Computed values

crystal & system & theory & remark & result \\
\hline
amorphous InGaZnO4 & Zn atom (neighbours O at 2.04, 2.06, 2.14 and 2.25 Å; H at 1.80 Å; nearest metal Zn at 2.74 Å; 1.8 Å from the defect) at an O vacancy holding one H (charge +1; as H on metal; the missing O was bonded to 1 In and 3 Zn; nearest metals Zn at 1.9 Å, Zn at 2.0 Å, In at 2.0 Å, Zn at 2.8 Å and Zn at 3.3 Å) & DFT-r2SCAN & such values missed their lab check; a learned potential made the glass; includes a lasting rearrangement of the glass; the sign means little, as η is near 1 & ⁶⁷Zn NQCC (C_Q) 18.0 MHz; electric field gradient asymmetry parameter 0.88 \\
amorphous In-Ga-Zn oxide (In:Ga:Zn = 1:1:4) & Zn atom (bonded to 4 O at 1.88 to 2.08 Å), defect-free, quenched sample 4 & DFT-r2SCAN & such values missed their lab check; a learned potential made the glass & ⁶⁷Zn NQCC (C_Q) 32.8 MHz; electric field gradient asymmetry parameter 0.84 \\
amorphous mixed oxide of indium, gallium and zinc in the atomic proportions 1:1:2 & Zn atom (bonded to 4 O; 3.57 Å from the defect) at an O vacancy (charge 0; the missing O was bonded to 1 In, 1 Ga and 2 Zn; nearest metals Zn at 1.6 Å, In at 1.9 Å, Zn at 2.3 Å, Ga at 2.5 Å and Zn at 3.2 Å) & DFT-r2SCAN & such values missed their lab check; a learned potential made the glass; it may ionize in a larger cell; includes a lasting rearrangement of the glass; the sign means little, as η is near 1 & ⁶⁷Zn NQCC (C_Q) -16.8 MHz; electric field gradient asymmetry parameter 0.96 \\
amorphous In-Zn mixed oxide with a molar In-to-Zn ratio of 1:3 & Zn atom (bonded to 4 O; 2.64 Å from the defect) at an O vacancy (charge +2; the missing O was bonded to 2 In and 2 Zn; nearest metals Zn at 1.8 Å, Zn at 2.4 Å, In at 2.6 Å, Zn at 2.6 Å and In at 2.7 Å) & LAK on r2SCAN geometries & such values missed their lab check; a learned potential made the glass; the sign means little, as η is near 1 & ⁶⁷Zn NQCC (C_Q) -17.9 MHz \\
amorphous In-Zn mixed oxide with a molar In-to-Zn ratio of 1:1 & Zn atom (neighbours O at 1.97, 1.99, 2.17 and 2.24 Å; H at 1.68 Å; nearest metal Zn at 2.83 Å; 1.68 Å from the defect) at interstitial H (charge -1; as H on metal; nearest metals Zn at 1.7 Å, In at 1.8 Å, Zn at 2.7 Å, Zn at 2.8 Å and Zn at 2.8 Å) & HSE06 on r2SCAN geometries & such values missed their lab check; a learned potential made the glass; usually not the lowest form at this charge & ⁶⁷Zn NQCC (C_Q) -21.8 MHz; electric field gradient asymmetry parameter 0.72 \\
amorphous Ga-Zn oxide (Ga:Zn = 1:5) & Zn atom (bonded to 4 O; 3.47 Å from the defect) (the higher in coupling of 2 such) at an O vacancy (charge +2; the missing O was bonded to 4 Zn; nearest metals Zn at 2.1 Å, Zn at 2.3 Å, Zn at 2.3 Å, Zn at 2.4 Å and Zn at 2.9 Å) & HSE06 on r2SCAN geometries & such values missed their lab check; a learned potential made the glass & ⁶⁷Zn NQCC (C_Q) 20.8 MHz \\
amorphous In-Zn oxide (In:Zn = 1:5) & Zn atom (bonded to 4 O; 3.63 Å from the defect) at an O vacancy holding one H (charge +1; as H on metal; the missing O was bonded to 1 In and 4 Zn; nearest metals Zn at 1.8 Å, Zn at 2.2 Å, In at 2.2 Å, Zn at 2.6 Å and Zn at 2.7 Å) & HSE06 on r2SCAN geometries & such values missed their lab check; a learned potential made the glass & ⁶⁷Zn NQCC (C_Q) -20.3 MHz \\
amorphous mixed oxide of indium, gallium and zinc in the atomic proportions 5:1:6 & Zn atom (bonded to 5 O; to 4 O without the defect; 3.64 Å from the defect) at an O vacancy (charge +2; the missing O was bonded to 1 In and 3 Zn; nearest metals Zn at 2.0 Å, In at 2.3 Å, Zn at 2.4 Å, Zn at 2.5 Å and In at 3.6 Å) & LAK on r2SCAN geometries & such values missed their lab check; a learned potential made the glass & ⁶⁷Zn NQCC (C_Q) 15.0 MHz \\
amorphous mixed oxide of indium, gallium and zinc in the atomic proportions 2:2:1 & Zn atom (bonded to 4 O; 3.26 Å from the defect) at interstitial H (charge -1; as a hydroxyl; nearest metals Zn at 2.4 Å, In at 2.7 Å, In at 2.8 Å, Ga at 2.9 Å and In at 3.1 Å) & HSE06 on r2SCAN geometries & such values missed their lab check; a learned potential made the glass; metals trap two of the electrons, and in HSE06 such forms are almost never as stable as charge +1; the sign means little, as η is near 1 & ⁶⁷Zn NQCC (C_Q) 16.0 MHz \\